DFT results

O vacancy near the interface of Hf₀.₅Zr₀.₅O₂/SiO₂ on the Si(001) substrate, 2.7 Å into the amorphous Hf0.5Zr0.5O2 from interface 2, the first interface of SiO2 with Hf0.5Zr0.5O2, at a site bonded to 1 Hf + 2 Zr | HSE06 (remark: one site in one model; this method missed its lab check) | isotropic Zr-91 hyperfine coupling of the atom with the most spin (charge state +1) -117.0 MHz